Simulation summary

With rev-vdW-DF2, we obtain for Ti(N(CH3)2)4 adsorbed on Si-terminated C49-TiSi2(021) (axes a < c < b) a minimum bond length from adsorbed-species titanium to surface silicon of 3.14 Å, a minimum bond length from adsorbed-species nitrogen to surface silicon of 1.86 Å, a r_max(Ti–N), adsorbate-internal bonds of 2.31 Å and a r_max(C–N), adsorbate-internal bonds of 1.49 Å.